Computed values

r2SCAN meta-GGA predicts that Sc2Ir2Zn (Immm, #71) has a mean atoms-in-molecules (AIM) charge on Sc of 1.63 e, a mean atoms-in-molecules (AIM) charge on Ir of -1.70 e and a mean atoms-in-molecules (AIM) charge on Zn of 0.13 e.

r2SCAN meta-GGA gives Cu5Au2Zn (I4/mmm, #139) a mean atoms-in-molecules (AIM) charge on Cu of 0.12 e, a mean atoms-in-molecules (AIM) charge on Au of -0.45 e and a mean atoms-in-molecules (AIM) charge on Zn of 0.29 e.